Computed values

a single gas-phase pair of neutral O and Sn atoms (lowest-energy electronic state found) was studied in scalar-relativistic r2SCAN, where its highest occupied molecular orbital (HOMO) energy at r = 0.2 Å equals -6.10 eV, its highest occupied molecular orbital (HOMO) energy at r = 0.25 Å equals -5.82 eV, its highest occupied molecular orbital (HOMO) energy at r = 0.3 Å equals -5.63 eV, its highest occupied molecular orbital (HOMO) energy at r = 0.35 Å equals -5.17 eV, its highest occupied molecular orbital (HOMO) energy at r = 0.4 Å equals -4.06 eV and its highest occupied molecular orbital (HOMO) energy at r = 0.45 Å equals -3.15 eV.

Within scalar-relativistic r2SCAN, a single gas-phase pair of neutral Sn and I atoms (lowest-energy electronic state found) is found to have a highest occupied molecular orbital (HOMO) energy at r = 0.8 Å of -3.00 eV, a highest occupied molecular orbital (HOMO) energy at r = 0.9 Å of -2.24 eV, a highest occupied molecular orbital (HOMO) energy at r = 1 Å of -2.19 eV, a highest occupied molecular orbital (HOMO) energy at r = 1.1 Å of -2.38 eV, a highest occupied molecular orbital (HOMO) energy at r = 1.2 Å of -2.56 eV and a highest occupied molecular orbital (HOMO) energy at r = 1.3 Å of -2.72 eV.

an isolated pair of neutral Li and Ru atoms (lowest electronic state found) was studied in scalar-relativistic r2SCAN, where its highest occupied molecular orbital (HOMO) energy at r = 0.35 Å equals -4.15 eV, its highest occupied molecular orbital (HOMO) energy at r = 0.4 Å equals -3.78 eV, its highest occupied molecular orbital (HOMO) energy at r = 0.45 Å equals -5.40 eV, its highest occupied molecular orbital (HOMO) energy at r = 0.5 Å equals -5.54 eV, its highest occupied molecular orbital (HOMO) energy at r = 0.6 Å equals -5.70 eV and its highest occupied molecular orbital (HOMO) energy at r = 0.7 Å equals -5.47 eV.

Within scalar-relativistic r2SCAN, an isolated pair of neutral He and Be atoms (lowest electronic state found) is found to have a highest occupied molecular orbital (HOMO) energy at r = 1.2 Å of -4.30 eV, a highest occupied molecular orbital (HOMO) energy at r = 1.3 Å of -4.39 eV, a highest occupied molecular orbital (HOMO) energy at r = 1.4 Å of -4.51 eV, a highest occupied molecular orbital (HOMO) energy at r = 1.5 Å of -4.64 eV, a highest occupied molecular orbital (HOMO) energy at r = 1.6 Å of -4.78 eV and a highest occupied molecular orbital (HOMO) energy at r = 1.8 Å of -5.03 eV.

a single gas-phase pair of neutral Cl and Sr atoms (lowest-energy electronic state found) was studied in scalar-relativistic r2SCAN, where its highest occupied molecular orbital (HOMO) energy at r = 1.1 Å equals -2.47 eV, its highest occupied molecular orbital (HOMO) energy at r = 1.2 Å equals -2.62 eV, its highest occupied molecular orbital (HOMO) energy at r = 1.3 Å equals -3.12 eV, its highest occupied molecular orbital (HOMO) energy at r = 1.4 Å equals -2.93 eV, its highest occupied molecular orbital (HOMO) energy at r = 1.5 Å equals -3.02 eV and its highest occupied molecular orbital (HOMO) energy at r = 1.6 Å equals -2.93 eV.

a single gas-phase pair of neutral Mo and Au atoms (lowest-energy electronic state found) was studied in scalar-relativistic r2SCAN, where its highest occupied molecular orbital (HOMO) energy at r = 2.4 Å equals -4.86 eV.

a single gas-phase pair of neutral Ir and Au atoms (lowest-energy electronic state found) was studied in scalar-relativistic r2SCAN, where its highest occupied molecular orbital (HOMO) energy at r = 0.45 Å equals -3.74 eV, its highest occupied molecular orbital (HOMO) energy at r = 0.5 Å equals -4.87 eV, its highest occupied molecular orbital (HOMO) energy at r = 0.6 Å equals -5.43 eV, its highest occupied molecular orbital (HOMO) energy at r = 0.7 Å equals -5.87 eV, its highest occupied molecular orbital (HOMO) energy at r = 0.8 Å equals -5.52 eV and its highest occupied molecular orbital (HOMO) energy at r = 0.9 Å equals -5.22 eV.

a single gas-phase pair of neutral Li and Na atoms (lowest-energy electronic state found) was studied in scalar-relativistic r2SCAN, where its highest occupied molecular orbital (HOMO) energy at r = 0.05 Å equals -4.97 eV, its highest occupied molecular orbital (HOMO) energy at r = 0.07 Å equals -4.87 eV, its highest occupied molecular orbital (HOMO) energy at r = 0.1 Å equals -4.84 eV, its highest occupied molecular orbital (HOMO) energy at r = 0.125 Å equals -4.70 eV, its highest occupied molecular orbital (HOMO) energy at r = 0.15 Å equals -4.50 eV and its highest occupied molecular orbital (HOMO) energy at r = 0.2 Å equals -4.07 eV.

Within scalar-relativistic r2SCAN, an isolated pair of neutral F and Ru atoms (lowest electronic state found) is found to have a highest occupied molecular orbital (HOMO) energy at r = 0.5 Å of -4.69 eV, a highest occupied molecular orbital (HOMO) energy at r = 0.6 Å of -4.32 eV, a highest occupied molecular orbital (HOMO) energy at r = 0.7 Å of -4.01 eV, a highest occupied molecular orbital (HOMO) energy at r = 0.8 Å of -3.78 eV, a highest occupied molecular orbital (HOMO) energy at r = 0.9 Å of -3.64 eV and a highest occupied molecular orbital (HOMO) energy at r = 1 Å of -3.75 eV.

Within scalar-relativistic r2SCAN, a single gas-phase pair of neutral V and I atoms (lowest-energy electronic state found) is found to have a highest occupied molecular orbital (HOMO) energy at r = 0.3 Å of -5.95 eV, a highest occupied molecular orbital (HOMO) energy at r = 0.35 Å of -5.24 eV, a highest occupied molecular orbital (HOMO) energy at r = 0.4 Å of -5.54 eV, a highest occupied molecular orbital (HOMO) energy at r = 0.45 Å of -5.60 eV, a highest occupied molecular orbital (HOMO) energy at r = 0.5 Å of -4.91 eV and a highest occupied molecular orbital (HOMO) energy at r = 0.6 Å of -4.18 eV.

Within scalar-relativistic r2SCAN, a single gas-phase pair of neutral P and Ag atoms (lowest-energy electronic state found) is found to have a highest occupied molecular orbital (HOMO) energy at r = 2 Å of -5.74 eV and a highest occupied molecular orbital (HOMO) energy at r = 2.2 Å of -5.73 eV.

Within scalar-relativistic r2SCAN, a single gas-phase pair of neutral Zn and Ga atoms (lowest-energy electronic state found) is found to have a highest occupied molecular orbital (HOMO) energy at r = 0.25 Å of -6.88 eV, a highest occupied molecular orbital (HOMO) energy at r = 0.3 Å of -6.94 eV, a highest occupied molecular orbital (HOMO) energy at r = 0.35 Å of -4.11 eV, a highest occupied molecular orbital (HOMO) energy at r = 0.4 Å of -3.09 eV, a highest occupied molecular orbital (HOMO) energy at r = 0.45 Å of -3.31 eV and a highest occupied molecular orbital (HOMO) energy at r = 0.5 Å of -3.29 eV.

Within scalar-relativistic r2SCAN, a single gas-phase pair of neutral Ga and Rb atoms (lowest-energy electronic state found) is found to have a highest occupied molecular orbital (HOMO) energy at r = 1.2 Å of -3.22 eV, a highest occupied molecular orbital (HOMO) energy at r = 1.3 Å of -3.20 eV, a highest occupied molecular orbital (HOMO) energy at r = 1.4 Å of -3.17 eV, a highest occupied molecular orbital (HOMO) energy at r = 1.5 Å of -3.12 eV, a highest occupied molecular orbital (HOMO) energy at r = 1.6 Å of -3.06 eV and a highest occupied molecular orbital (HOMO) energy at r = 1.8 Å of -2.93 eV.

a single gas-phase pair of neutral Ni and W atoms (lowest-energy electronic state found) was studied in scalar-relativistic r2SCAN, where its highest occupied molecular orbital (HOMO) energy at r = 0.8 Å equals -4.78 eV, its highest occupied molecular orbital (HOMO) energy at r = 0.9 Å equals -4.64 eV, its highest occupied molecular orbital (HOMO) energy at r = 1 Å equals -4.53 eV, its highest occupied molecular orbital (HOMO) energy at r = 1.1 Å equals -4.40 eV, its highest occupied molecular orbital (HOMO) energy at r = 1.2 Å equals -4.22 eV and its highest occupied molecular orbital (HOMO) energy at r = 1.3 Å equals -4.00 eV.

Within scalar-relativistic r2SCAN, a single gas-phase pair of neutral He and Ni atoms (lowest-energy electronic state found) is found to have a highest occupied molecular orbital (HOMO) energy at r = 0.05 Å of -5.85 eV, a highest occupied molecular orbital (HOMO) energy at r = 0.07 Å of -5.79 eV, a highest occupied molecular orbital (HOMO) energy at r = 0.1 Å of -5.74 eV, a highest occupied molecular orbital (HOMO) energy at r = 0.125 Å of -5.73 eV, a highest occupied molecular orbital (HOMO) energy at r = 0.15 Å of -5.74 eV and a highest occupied molecular orbital (HOMO) energy at r = 0.2 Å of -5.77 eV.

a single gas-phase pair of neutral H and Na atoms (lowest-energy electronic state found) was studied in scalar-relativistic r2SCAN, where its highest occupied molecular orbital (HOMO) energy at r = 0.05 Å equals -4.73 eV, its highest occupied molecular orbital (HOMO) energy at r = 0.07 Å equals -4.69 eV, its highest occupied molecular orbital (HOMO) energy at r = 0.1 Å equals -4.66 eV, its highest occupied molecular orbital (HOMO) energy at r = 0.125 Å equals -4.65 eV, its highest occupied molecular orbital (HOMO) energy at r = 0.15 Å equals -4.64 eV and its highest occupied molecular orbital (HOMO) energy at r = 0.2 Å equals -4.63 eV.

a single gas-phase pair of neutral Ge and Re atoms (lowest-energy electronic state found) was studied in scalar-relativistic r2SCAN, where its highest occupied molecular orbital (HOMO) energy at r = 0.35 Å equals -2.08 eV, its highest occupied molecular orbital (HOMO) energy at r = 0.4 Å equals -1.86 eV, its highest occupied molecular orbital (HOMO) energy at r = 0.45 Å equals -1.99 eV, its highest occupied molecular orbital (HOMO) energy at r = 0.5 Å equals -2.81 eV, its highest occupied molecular orbital (HOMO) energy at r = 0.6 Å equals -4.81 eV and its highest occupied molecular orbital (HOMO) energy at r = 0.7 Å equals -4.64 eV.

Within scalar-relativistic r2SCAN, a single gas-phase pair of neutral He and Ag atoms (lowest-energy electronic state found) is found to have a highest occupied molecular orbital (HOMO) energy at r = 0.07 Å of -3.14 eV, a highest occupied molecular orbital (HOMO) energy at r = 0.1 Å of -3.15 eV, a highest occupied molecular orbital (HOMO) energy at r = 0.125 Å of -3.17 eV, a highest occupied molecular orbital (HOMO) energy at r = 0.15 Å of -3.17 eV, a highest occupied molecular orbital (HOMO) energy at r = 0.2 Å of -3.18 eV and a highest occupied molecular orbital (HOMO) energy at r = 0.25 Å of -3.24 eV.

an isolated pair of neutral Ni and Ga atoms (lowest electronic state found) was studied in scalar-relativistic r2SCAN, where its highest occupied molecular orbital (HOMO) energy at r = 0.6 Å equals -3.23 eV, its highest occupied molecular orbital (HOMO) energy at r = 0.7 Å equals -6.81 eV, its highest occupied molecular orbital (HOMO) energy at r = 0.8 Å equals -5.75 eV, its highest occupied molecular orbital (HOMO) energy at r = 0.9 Å equals -5.67 eV, its highest occupied molecular orbital (HOMO) energy at r = 1 Å equals -4.95 eV and its highest occupied molecular orbital (HOMO) energy at r = 1.1 Å equals -3.87 eV.

Within scalar-relativistic r2SCAN, an isolated neutral Xe–Xe atom pair (lowest-energy electronic state found) is found to have a highest occupied molecular orbital (HOMO) energy at r = 0.8 Å of -4.00 eV, a highest occupied molecular orbital (HOMO) energy at r = 0.9 Å of -3.07 eV, a highest occupied molecular orbital (HOMO) energy at r = 1 Å of -3.02 eV, a highest occupied molecular orbital (HOMO) energy at r = 1.1 Å of -2.24 eV, a highest occupied molecular orbital (HOMO) energy at r = 1.2 Å of -2.15 eV and a highest occupied molecular orbital (HOMO) energy at r = 1.3 Å of -1.93 eV.

Within scalar-relativistic r2SCAN, a single gas-phase pair of neutral N and I atoms (lowest-energy electronic state found) is found to have a highest occupied molecular orbital (HOMO) energy at r = 1.1 Å of -4.90 eV, a highest occupied molecular orbital (HOMO) energy at r = 1.2 Å of -4.95 eV, a highest occupied molecular orbital (HOMO) energy at r = 1.3 Å of -5.09 eV, a highest occupied molecular orbital (HOMO) energy at r = 1.4 Å of -5.28 eV, a highest occupied molecular orbital (HOMO) energy at r = 1.5 Å of -5.51 eV and a highest occupied molecular orbital (HOMO) energy at r = 1.6 Å of -5.77 eV.

Within scalar-relativistic r2SCAN, a single gas-phase pair of neutral Al and Ca atoms (lowest-energy electronic state found) is found to have a highest occupied molecular orbital (HOMO) energy at r = 1 Å of -3.09 eV, a highest occupied molecular orbital (HOMO) energy at r = 1.1 Å of -2.34 eV, a highest occupied molecular orbital (HOMO) energy at r = 1.2 Å of -2.53 eV, a highest occupied molecular orbital (HOMO) energy at r = 1.3 Å of -2.59 eV, a highest occupied molecular orbital (HOMO) energy at r = 1.4 Å of -2.64 eV and a highest occupied molecular orbital (HOMO) energy at r = 1.5 Å of -2.65 eV.

an isolated pair of neutral As and Pt atoms (lowest electronic state found) was studied in scalar-relativistic r2SCAN, where its highest occupied molecular orbital (HOMO) energy at r = 0.35 Å equals -3.57 eV, its highest occupied molecular orbital (HOMO) energy at r = 0.4 Å equals -4.10 eV, its highest occupied molecular orbital (HOMO) energy at r = 0.45 Å equals -4.55 eV, its highest occupied molecular orbital (HOMO) energy at r = 0.5 Å equals -4.34 eV, its highest occupied molecular orbital (HOMO) energy at r = 0.6 Å equals -4.29 eV and its highest occupied molecular orbital (HOMO) energy at r = 0.7 Å equals -4.54 eV.

Within scalar-relativistic r2SCAN, an isolated pair of neutral Na and Mg atoms (lowest electronic state found) is found to have a highest occupied molecular orbital (HOMO) energy at r = 0.1 Å of -2.52 eV, a highest occupied molecular orbital (HOMO) energy at r = 0.125 Å of -1.14 eV, a highest occupied molecular orbital (HOMO) energy at r = 0.15 Å of -2.94 eV, a highest occupied molecular orbital (HOMO) energy at r = 0.2 Å of -8.98 eV, a highest occupied molecular orbital (HOMO) energy at r = 0.25 Å of -8.41 eV and a highest occupied molecular orbital (HOMO) energy at r = 0.3 Å of -7.41 eV.